Calculated properties

1. ordered Ga₀.₅Al₀.₅P (space group P3m1): PBEsol on HSE06 bands + spin-orbit coupling (remark: doubtful) μh,ab (300 K) 192.4 cm²/Vs
2. TiSiC₂ (space group P4̄m2): PBEsol on HSE06 bands + spin-orbit coupling μh,ab (300 K) 194.5 cm²/Vs, 300 K hole mobility along the crystallographic c axis 335.3 cm²/Vs, average hole mobility in the strained plane at 300 K 264.9 cm²/Vs, hole mobility μ⊥ at 300 K (perpendicular to the strain plane) 194.5 cm²/Vs
3. 2H-SnS₂: PBEsol on HSE06 bands + spin-orbit coupling μh,ab (300 K) 5.840 cm²/Vs, 300 K hole mobility along the crystallographic c axis 40.09 cm²/Vs, average hole mobility in the strained plane at 300 K 5.840 cm²/Vs, hole mobility μ⊥ at 300 K (perpendicular to the strain plane) 40.09 cm²/Vs
4. SiC (space group P-6m2): PBEsol on HSE06 bands + spin-orbit coupling μh,ab (300 K) 78.45 cm²/Vs, 300 K hole mobility along the crystallographic c axis 33.37 cm²/Vs, average hole mobility in the strained plane at 300 K 78.45 cm²/Vs, hole mobility μ⊥ at 300 K (perpendicular to the strain plane) 33.37 cm²/Vs [experiment: SiC (4H, P63mc): hole mobility 120 cm²/(V s) (in the basal plane, 298 K), hole mobility 115 cm²/(V s) (along c, 298 K, light doping, 1e14 cm-3); SiC (phase not stated): hole mobility 40 cm²/(V s) (single crystal, 300 K)]